PBEsol predicts that alpha-germanium monotelluride (11-20) (6.2 Å film) has an average nearest-neighbour interatomic distance of 2.672 angstrom, a slab thickness d between the centres of the outermost atoms of 4.043 angstrom and a minimum interatomic distance of 2.567 angstrom. PET-OMat-S (machine-learned potential) predicts that Se incorporated on the P sublattice in Zr2Ge2PCl (P4mm) (1 in 4) has a substitution energy E_sub of -0.68 eV. r2SCAN predicts that a neutral Ti-on-Zr antisite in ZrTi2N3 (I4/mmm) (30-atom cell, from the pure elements) has an E_f of -0.14 eV. PBEsol predicts that F incorporated on the O sublattice (next to 1 Pd) in Ba2PdO3 (Immm) (1 in 15) has a cell parameter a of 3.807 angstrom, a b of 4.114 angstrom, a unit-cell edge length c of 13.29 angstrom, an avg. dopant–NN distance of 2.239 angstrom and a change in average atomic volume of 0.856 %.